First-principles data

* bare W-terminated WC(0001), reaction HfCp(NMe2)3 → Hf(C5H5)(NMe2)2* + NMe2* (HfCp(NMe2)3 = (cyclopentadienyl)tris(dimethylamido)hafnium), simulation cell cross-section 0.88 nm²: rev-vdW-DF2//r2SCAN+rVV10 (remark: r2SCAN+rVV10 missed its lab check on barriers; crowded by its periodic images) activation barrier (from the adsorbed state) 0.93 eV, transition-state energy (relative to the separated reactants) -2.23 eV
* OH-terminated amorphous Al₂O₃ (7.2 OH nm⁻²), reaction O-H* + MoCl5 → O-MoCl4* + HCl at a full inhibitor layer of pinacolborane (bound by HBpin + H* → BC6H12O2* + H2; 2.7 per nm²), less one molecule per cell,, simulation cell cross-section 1.11 nm²: r2SCAN+rVV10 (remark: one patch of a glass that a learned potential made; the slab has a lower form) Bader charge of the reacting O atom at the transition state -1.22 e, Bader charge of the reacting H atom at the transition state 0.57 e, Bader charge of the reacting Mo atom at the transition state 2.19 e, Bader charge of the reacting Cl atom at the transition state -0.62 e
* hydroxylated (0001) face of hexagonal wurtzite ZnO with OH in bridging positions at 5.6 groups per nm², reaction MoO2Cl2 → MoO2Cl* + Cl* at a full inhibitor layer of (dimethylamino)trimethylsilane (bound by SiMe3(NMe2) + H* → SiC3H9* + C2H7N; 2.8 per nm²), simulation cell cross-section 1.44 nm²: r2SCAN+rVV10 (remark: not checked against measurements; the polar slab has an unscreened field; the top may be a constrained point on the way into the layer) transition-state energy (relative to the separated reactants) 0.20 eV, shift of the transition-state energy by the inhibitor (inhibited less uninhibited surface, each at its best site) 3.62 eV
* W(110), with half a layer of O in threefold hollows (2×1), reaction MoCl5 → MoCl4* + Cl* at a full inhibitor layer of (dimethylamino)trimethylsilane (bound by SiMe3(NMe2) → SiC3H9* + C2H6N*; 1.2 per nm²), less one molecule per cell,, 1.70 nm² cell: optB88-vdW//r2SCAN+rVV10 (remark: not checked against measurements; other bonds change too) reaction energy (from the separated reactants to the adsorbed products) -3.56 eV
* TiN (100), bare, tricarbonyl(cycloheptatriene)molybdenum adsorbed on a full inhibitor layer of bis(dimethylamino)dimethylsilane (bound by SiMe2(NMe2)2 → SiC4H12N* + C2H6N*; 1.1 per nm²), less one molecule per cell,, simulation cell cross-section 1.78 nm²: transition-state theory on rev-vdW-DF2//r2SCAN+rVV10 (remark: not checked against measurements; with estimated vibrations) Arrhenius activation energy of molecular desorption (250 °C) 1.62 eV, log10 of the rate constant of molecular desorption in s⁻¹ (150 °C) 0.9, log10 of the rate constant of molecular desorption in s⁻¹ (250 °C) 4.6, log10 of the rate constant of molecular desorption in s⁻¹ (350 °C) 7.1
* bare Ta(110), reaction Ru(EtCp)2 → Ru(EtCp)* + EtCp* (Ru(EtCp)2 = bis(ethylcyclopentadienyl)ruthenium), 1.23 nm² cell, gas at 10 Pa: transition-state theory on r2SCAN+rVV10 (remark: this method missed its lab check on sticking probabilities; a higher saddle may lie on the way; the adsorbed molecule has a nearly broken bond) Arrhenius activation energy of the reaction from the adsorbed state (250 °C) 0.84 eV, log10 of the prefactor of the reaction from the adsorbed state in s⁻¹ (250 °C) 13.9, log10 of the rate constant of the reaction from the adsorbed state in s⁻¹ (250 °C) 5.8
* Si0.5Ge0.5(100), with OH on each dimer's Si and H on its Ge, on alternate sides of the row, reaction MoO2Cl2 → MoOCl2(H)* + O* (in which the surface's Si-Ge bond parts, with what it took from the surface in brackets, with further changes of bonds), 1.22 nm² cell, gas at 10 Pa: transition-state theory on rev-vdW-DF2//r2SCAN+rVV10 (remark: this method missed its lab check on sticking probabilities; a lower, reacted state exists; one random arrangement of the alloy; with estimated vibrations) log10 of the rate constant of the reaction from the adsorbed state in s⁻¹ (250 °C) 4.9
* amorphous Si₃N₄ with surface densities of 4.3 NH₂ and 4.3 NH per nm², reaction [C2H4S2]H* + Ru(EtCp)2 → [C2H4S2]Ru(EtCp)* + EtCpH (Ru(EtCp)2 = bis(ethylcyclopentadienyl)ruthenium) at a full inhibitor layer of 1,2-ethanedithiol (bound by ethanedithiol + NH2* → C2H5S2* + NH3; 3.4 per nm²), less one molecule per cell,, lateral cell area 1.16 nm², under 10 Pa of gas: transition-state theory on rev-vdW-DF2//r2SCAN+rVV10 (remark: not checked against measurements; a lower path may exist; its edge-sharing tetrahedra may be unusually reactive; one patch of a glass that a learned potential made; the reference layer relaxed to a lower form; the slab has a lower form; with estimated vibrations) Arrhenius activation energy of the reaction from the adsorbed state (250 °C) 1.53 eV, log10 of the rate constant of the reaction from the adsorbed state in s⁻¹ (250 °C) -0.9, log10 of the reverse rate constant in s⁻¹ (250 °C) 4.0, log10 of the forward rate per site in s⁻¹, ignoring the reverse reaction (250 °C) -8.5
* H-passivated Si(110) with a single H bonded to every outermost Si atom, reaction Si-H* + GeCl4 → Si-GeCl3* + HCl, lateral cell area 1.25 nm², under 10 Pa of gas: transition-state theory on optB88-vdW//r2SCAN+rVV10 (remark: r2SCAN+rVV10 missed its lab check on sticking probabilities; with estimated vibrations) log10 of the net rate per site in s⁻¹, ignoring competing reactions (150 °C) -21.5, log10 of the net rate per site in s⁻¹, ignoring competing reactions (250 °C) -17.4, log10 of the net rate per site in s⁻¹, ignoring competing reactions (350 °C) -14.5, log10 of the net rate per site in s⁻¹, ignoring competing reactions (450 °C) -12.4
* bare molybdenum(110), reaction MoCl5 → MoCl4* + Cl* at a full inhibitor layer of phenylphosphonic acid (bound by PhPO3H2 → PC6H6O3* + ½ H2; 2.0 per nm²), less one molecule per cell,, lateral cell area 1.54 nm², under 10 Pa of gas: transition-state theory on optB88-vdW//r2SCAN+rVV10 (remark: not checked against measurements; with estimated vibrations) log10 of the forward rate per site in s⁻¹, ignoring the reverse reaction (400 °C) 4.1
* amorphous HfO2 with 6.7 OH per nm², reaction O-H* + HfCl4 → O-HfCl3* + HCl at a full inhibitor layer of butyltrihydroxysilane (bound by Si(nBu)(OH)3 + OH* → SiC4H11O3* + H2O; 4.2 per nm²), 1.19 nm² cell: r2SCAN+rVV10 (remark: an unconfirmed saddle; one patch of a glass that a learned potential made; other bonds change too; the reference layer relaxed to a lower form) Bader charge of the reacting Hf atom at the transition state 2.60 e, Bader charge of the reacting Cl atom at the transition state -0.41 e
* methylated a-SiO₂ representing SiOCH, with surface densities of 2.8 nm⁻² for Si-CH₃ and 1.4 nm⁻² for OH, reaction O-H* + Ru(acac)2(CO)2 → O-Ru(acac)(CO)2* + Hacac (Ru(acac)2(CO)2 = bis(acetylacetonato)dicarbonylruthenium) at a full inhibitor layer of acetic acid (bound by AcOH + OH* → C2H3O2* + H2O; 0.7 per nm²), lateral cell area 1.45 nm², under 10 Pa of gas: transition-state theory on r2SCAN+rVV10 (remark: not checked against measurements; crowded by its periodic images; from a constrained structure, not a true saddle; one patch of a glass that a learned potential made; the slab may have a lower form; the top may be a constrained point on the way into the layer; with estimated vibrations) Arrhenius activation energy of the reaction from the adsorbed state (250 °C) 1.95 eV, log10 of the prefactor of the reaction from the adsorbed state in s⁻¹ (250 °C) 11.7, log10 of the rate constant of the reaction from the adsorbed state in s⁻¹ (250 °C) -7.1
* bare copper(111), HfCl4 adsorbed on a full inhibitor layer of isopropanol (bound by iPrOH → C3H7O* + ½ H2; 3.4 per nm²), lateral cell area 1.48 nm², under 10 Pa of gas: transition-state theory on optB88-vdW//r2SCAN+rVV10 (remark: not checked against measurements; the adsorbed precursor has a lower state, perhaps behind a barrier; with estimated vibrations) log10 of the equilibrium fractional coverage by the intact molecule, ignoring reactions (250 °C) -7.8
* bare ruthenium(0001), tris(acetylacetonato)ruthenium adsorbed on a full inhibitor layer of aniline (bound by aniline → C6H6N* + ½ H2; 1.9 per nm²), simulation cell cross-section 1.57 nm²: transition-state theory on optB88-vdW//r2SCAN+rVV10 (remark: not checked against measurements; it binds more strongly between the inhibitors; rates may be too high at low temperature; with estimated vibrations) Arrhenius activation energy of molecular desorption (250 °C) 1.15 eV, log10 of the rate constant of molecular desorption in s⁻¹ (150 °C) 5.8, log10 of the rate constant of molecular desorption in s⁻¹ (250 °C) 8.5, log10 of the rate constant of molecular desorption in s⁻¹ (350 °C) 10.3
* bare Ru(0001) versus α-cristobalite SiO2(101) with 4.9 single silanols per nm², initial uptake of tricarbonyl(trimethylenemethane)ruthenium with no inhibitor, precursor pressure of 10 Pa: transition-state theory on optB88-vdW//r2SCAN+rVV10 (no better than guessing on published processes) (remark: r2SCAN+rVV10 missed its lab check on sticking probabilities; first steps on ideal surfaces, not a film's selectivity; the limits are for a further step that takes 1 s or no time; this approach missed its lab check on selectivity; uptake on Ru(0001) may be too high; uptake on hydroxylated cristobalite may be too low) lower limit of log10 of the uptake rate on Ru(0001) over that on hydroxylated cristobalite (250 °C) 9.2, lower limit of log10 of the uptake rate on Ru(0001) over that on hydroxylated cristobalite (350 °C) 8.5, upper limit of log10 of the uptake rate on Ru(0001) over that on hydroxylated cristobalite (250 °C) 11.1, upper limit of log10 of the uptake rate on Ru(0001) over that on hydroxylated cristobalite (350 °C) 11.9
* hydroxylated monoclinic ZrO2(-111), with 4.5 bridging OH per nm², carrying the product of O-H* + Ru(dmpd)2 → O-Ru(dmpd)* + Hdmpd, H2 adsorbed, 1.33 nm² cell: optB88-vdW//r2SCAN+rVV10 (remark: not checked against measurements; includes a rearrangement of the surface; the precursor's own reaction is doubtful) molecular adsorption energy (negative if bound) -0.27 eV
* amorphous MoO₃ slab with a surface OH density of 4.1 per nm², modeling the native oxide on molybdenum, reaction O-H* + Ru(cymene)(chd) → O-Ru(cymene)(chd·H)* (Ru(cymene)(chd) = (1,3-cyclohexadiene)(p-cymene)ruthenium), lateral cell area 1.46 nm², under 10 Pa of gas: transition-state theory on optB88-vdW//r2SCAN+rVV10 (remark: r2SCAN+rVV10 missed its lab check on sticking probabilities; a lower path may exist; an upper limit; from a constrained structure, not a true saddle; one patch of a glass that a learned potential made; the product can fall back, so it assumes a further step that takes 1 s; with estimated vibrations) log10 of the net rate per site in s⁻¹, ignoring competing reactions (150 °C) -8.0, log10 of the net rate per site in s⁻¹, ignoring competing reactions (250 °C) -6.5, log10 of the net rate per site in s⁻¹, ignoring competing reactions (350 °C) -5.6, log10 of the net rate per site in s⁻¹, ignoring competing reactions (450 °C) -6.0
* non-crystalline RuO₂ skin on Ru(0001) carrying 3.8 OH groups per nm² (native oxide of ruthenium, modelled), reaction Ru(chd)(CO)3 → RuC9H8O3* (in which its C bonds to the surface's O; Ru(chd)(CO)3 = tricarbonyl(1,3-cyclohexadiene)ruthenium), lateral cell area 1.57 nm², under 10 Pa of gas: transition-state theory on rev-vdW-DF2//r2SCAN+rVV10 (remark: this method missed its lab check on sticking probabilities; a lower, reacted state exists; its electronic state is in doubt; one patch of a glass that a learned potential made) Arrhenius activation energy of the reaction from the adsorbed state (250 °C) 0.32 eV, log10 of the rate constant of the reaction from the adsorbed state in s⁻¹ (250 °C) 8.6, log10 of the reverse rate constant in s⁻¹ (250 °C) 7.2, log10 of the forward rate per site in s⁻¹, ignoring the reverse reaction (250 °C) 1.6
* NiAl (110), bare, MoCl5 adsorbed on a full inhibitor layer of butanethiol (bound by BuSH → C4H9S* + ½ H2; 6.5 per nm²), lateral cell area 0.92 nm², under 10 Pa of gas: transition-state theory on r2SCAN+rVV10 (remark: not checked against measurements; the adsorbed precursor is ionized, so this holds only at about one per cell; with estimated vibrations) log10 of the equilibrium fractional coverage by the intact molecule, ignoring reactions (400 °C) -4.4
* (0001) facet of hexagonal La₂O₃ bearing 10.0 hydroxyl (OH) groups per square nanometer, reaction [C6H6N]* + HfCl4 → Cl* + [C6H6N]HfCl3 at a full inhibitor layer of aniline (bound by aniline + OH* → C6H6N* + H2O; 3.3 per nm²), simulation cell cross-section 1.20 nm²: rev-vdW-DF2//r2SCAN+rVV10 (remark: not checked against measurements; in the adsorbed product the ligand only bridges to the surface; other bonds change too; the slab has a lower form; the surface has many forms, and lower ones may exist) reaction energy (from the separated reactants to the adsorbed products) -1.01 eV
* TiC (100), bare, reaction Ru(EtCp)2 → Ru(EtCp)* + EtCp* (Ru(EtCp)2 = bis(ethylcyclopentadienyl)ruthenium), lateral cell area 1.21 nm², under 10 Pa of gas: transition-state theory on optB88-vdW//r2SCAN+rVV10 (remark: r2SCAN+rVV10 missed its lab check on sticking probabilities; a structure isn't fully relaxed; crowded by its periodic images; with estimated vibrations) log10 of the rate constant of the reaction from the adsorbed state in s⁻¹ (250 °C) -6.3
* bare platinum(111), reaction MoO2(acac)2 → MoO(acac)2* + O* (MoO2(acac)2 = bis(acetylacetonato)dioxomolybdenum), lateral cell area 1.67 nm², under 10 Pa of gas: transition-state theory on rev-vdW-DF2//r2SCAN+rVV10 (remark: this method missed its lab check on sticking probabilities; a higher saddle may lie on the way; an unconfirmed saddle; its electronic state is in doubt; with estimated vibrations) log10 of the rate constant of the reaction from the adsorbed state in s⁻¹ (250 °C) 3.8
* bare Co(0001), reaction Ru(tmm)(CO)3 → C7H5O3Ru* + H* (by C-H scission; Ru(tmm)(CO)3 = tricarbonyl(trimethylenemethane)ruthenium) at a full inhibitor layer of trimethoxy(propyl)silane (bound by Si(nPr)(OMe)3 → SiC6H15O3* + ½ H2; 1.4 per nm²), less one molecule per cell,, 1.47 nm² cell: r2SCAN+rVV10 (remark: other bonds change too) reacting C-Co distance at the transition state 1.92 Å
* distorted cubic TaN(100), bare, reaction Mo(cht)(CO)3 → MoC10H8O3* (in which its C bonds to the surface's N; Mo(cht)(CO)3 = tricarbonyl(cycloheptatriene)molybdenum), simulation cell cross-section 1.54 nm²: optB88-vdW//r2SCAN+rVV10 (remark: not checked against measurements; a structure isn't fully relaxed; its electronic state is in doubt; the ideal slab's distortion is peculiar to this cell) reaction energy (from the separated reactants to the adsorbed products, with the surface annealed) -3.13 eV